GaN(0001) with 0.75 ML F (relative to top-layer Ga), ligand transfer F* + SiCl2(CH3)2 → Cl* + SiFCl(CH3)2, which hands Cl to a top Ga atom (originally bonded to 3 N and 3 F), 1.40 nm² supercell by r²SCAN+rVV10 (remark: other bonds change too; the polar slab has an unscreened field) => Bader charge on the reacting Ga atom in the transition state 1.67 e, Bader charge on the reacting F atom in the transition state -0.82 e, Bader charge on the reacting Si atom in the transition state 2.89 e, Bader charge on the reacting Cl atom in the transition state -0.61 e
otherwise unpassivated GaAs(110) surface, reaction C2H5* + H* → C2H6(g) (recombinative desorption) at two top atoms that face each other across a trough (Ga-C2H5 and As-H), 1.35 nm² supercell by r²SCAN+rVV10 => Bader charge on the reacting Ga atom in the transition state 0.82 e, Bader charge on the reacting As atom in the transition state -0.62 e, Bader charge on the reacting H atom in the transition state 0.13 e, Bader charge on the reacting C atom in the transition state -0.42 e
OH-terminated amorphous InGaZnO4 (6.9 OH/nm²), reaction O-Hf(C5H5)(NMe2)2* + H2O → O-Hf(C5H5)(NMe2)(OH)* + HNMe2 (co-reactant's ligand exchange; following O-H* + HfCp(NMe2)3 → O-Hf(C5H5)(NMe2)2* + HNMe2; the grafted Hf is bonded to two O of the surface), 1.16 nm² supercell by r²SCAN+rVV10 (remark: one patch of a glass that a learned potential made; the saddle may be that of another motion) => Bader charge on the reacting Ga atom in the transition state 1.89 e, Bader charge on the reacting Hf atom in the transition state 2.50 e, Bader charge on the reacting N atom in the transition state -1.20 e, Bader charge on the reacting O atom in the transition state -1.20 e, Bader charge on the reacting H atom in the transition state 0.62 e